Calculated properties

r2SCAN run on 4H-SiC, Si–Ga complex (Si_C–Ga_Si), ground-state structure at each charge state q (remark: not checked against measurements) finished: relaxation volume in charge state 0 = 18.2 Å³, slope of the defect formation energy versus biaxial strain in the (001) plane (tensile positive) for charge state 0 = -426 meV/%, dE_f/dε for uniaxial stress ∥ [100] (ε > 0 in tension, q = 0, min. over orientations) = -232 meV/%, strain derivative of the defect formation energy for uniaxial stress along [100] (tensile strain positive), charge state 0, maximum over defect orientations = -140 meV/%